PBEsol on HSE06 geometries predicts that the In–vacancy pair (In_Ge–V_Ge) in diamond-cubic germanium (at the measured lattice, charge 0, spin 1/2, about C2h symmetry, nucleus: Ge with 3 Ge at 2.45 to 2.49 Å and 1 In at 2.90 Å, 3.8 Å from the atom with the most spin, mean of 4 alike) (remark: probably depends on the cell's size; sensitive to the k-mesh; rough, as it's sensitive to the k-mesh; the isotropic part lacks core polarization) has a ⁷³Ge Fermi contact hyperfine interaction of -0.75 MHz and a ⁷³Ge axial hyperfine parameter b (defined by A∥ = a + 2b) of -0.38 MHz.
PBEsol on HSE06 geometries gives Cr on the Ge site in argutite (germanium(IV) oxide) (charge +1, spin 1/2, about D2h symmetry, nucleus: Ge with 6 O at 1.86 to 1.92 Å, 3.44 Å from the atom with the most spin, mean of 4 alike) (remark: the isotropic part lacks core polarization) a ⁷³Ge Fermi contact hyperfine interaction of -1.02 MHz and a ⁷³Ge axial hyperfine parameter b (defined by A∥ = a + 2b) of -0.09 MHz.